Computed values

[r²SCAN+D3(BJ)-ATM] Sc2In3AlN6 (space group Pmm2, No. 25), O dopant on a N site (site 4 of 6), substituted fraction x = 1/12: ΔE_sub = -1.8 eV
[SCAN+rVV10] PdPtSn (space group P-62m, No. 189), Bi dopant on a Sn site (next to 6 Pd and 3 Pt), substituted fraction x = 1/9 (remark: doubtful: it includes the strain energy of another functional's geometry): ΔE_sub = 1.2 eV
[MACE-MPA-0 (machine-learned potential)] Hf4InSn (space group P4/mcc, No. 124), Zr dopant on a Hf site, substituted fraction x = 1/16: ΔE_sub = -0.2 eV
[DFT (PBEsol)] YAG (yttrium aluminum garnet), Zr dopant on an Y site, substituted fraction x = 1/12: ΔE_sub = 2.2 eV
[hybrid DFT (HSE06)] ordered Hf0.5Zr1.5N (space group Cmmm, No. 65), Mo dopant on a Hf site, substituted fraction x = 1/4: ΔE_sub = 1.6 eV
[SevenNet-0 (machine-learned potential)] AuGaSe2 (space group P42/m, No. 84), I dopant on a Se site, substituted fraction x = 1/16: ΔE_sub = 0.3 eV
[vdW-DF-cx] alpha-silver gallium oxide (space group R-3m, No. 166), Sb dopant on a Ga site, substituted fraction x = 1/7 (remark: doubtful: it includes the strain energy of another functional's geometry): ΔE_sub = 3.6 eV
[DFT (r2SCAN)] B8 barium monoxide, Gd dopant on a Ba site, substituted fraction x = 1/18 (remark: doubtful): ΔE_sub = -0.4 eV
[hybrid DFT (HSE06)] Mg4Zn3 (space group P6/mmm), In substituting for Mg (14-fold site), 1 in 24 (remark: doubtful: it includes the strain energy of another functional's geometry): ΔE_sub = 0.2 eV
[hybrid DFT (HSE06)] phi-AgIn2 (space group I4/mcm), Mo substituting for In, 1 in 16 (remark: doubtful): ΔE_sub = 2.3 eV
[optB88-vdW] ordered Hg0.5Zn0.5Se (space group I-42d, No. 122), Bi dopant on a Hg site, substituted fraction x = 1/10 (remark: doubtful: it includes the strain energy of another functional's geometry): ΔE_sub = 0.7 eV
[DFT (PBEsol)] NaCaVO4 (space group Cmcm, No. 63), Mo dopant on a vanadium site, substituted fraction x = 1/4: ΔE_sub = 3.1 eV
[DFT (PBEsol)] La2Y2Lu2O9 (space group P-3m1, No. 164), Hf dopant on an Y site, substituted fraction x = 1/6 (remark: doubtful: the cell isn't fully relaxed): ΔE_sub = 1.7 eV
[SOGGA11] Ga6PSb5 (space group Pmm2, No. 25), In dopant on a Ga site (site 3 of 4), substituted fraction x = 1/24 (remark: doubtful: it includes the strain energy of another functional's geometry): ΔE_sub = 0.3 eV
[MS-B86bl] Nb2WReSe8 (space group Pmm2, No. 25), Te dopant on a Se site (site 3 of 4), substituted fraction x = 1/16 (remark: doubtful: it includes the strain energy of another functional's geometry): ΔE_sub = 0.4 eV
[DFT (r2SCAN)] ordered Cd0.4Zn0.6O (space group Imm2, No. 44), Cu dopant on a Zn site (site 1 of 2), substituted fraction x = 1/9: ΔE_sub = 2.5 eV